First-principles data

DFT (PBEsol) predicts that LiCrPb6S2 (#8) has a net magnetization of 0.0 μB per atom. DFT (r2SCAN) predicts that HfNi4Cd (F-43m) has a net magnetization of 0.0 μB per atom. DFT (PBE) predicts that Pd6Tl2B (#225) has a ΔE_f of -0.3 eV/atom. DFT (r2SCAN) gives CaAu4Al8 (#139) a V/N of 17 Å³ per atom. r2SCAN+rVV10 gives Tl2Sr2SnS4 (P-3m1) a mass density of 5.53 g/cm3, a formation energy with respect to competing phases of 49 meV per atom and an E_coh of 4.02 eV/atom. DFT (r2SCAN) predicts that Ca2ScRuO6 (#1) has a maximum atomic magnetic moment μ_max of 1.52 Bohr magnetons, a spontaneous magnetization of 0.00 T and an energy gain of the FM state over the most stable alternative spin configuration of -24 meV per magnetic atom. DFT (r2SCAN) predicts that Zr2BiSb3 (#11) has a V/N of 25 Å³ per atom. r2SCAN+rVV10 gives Rb2Zn3GeAs4 (C222) a calculated band gap of 0.0 eV.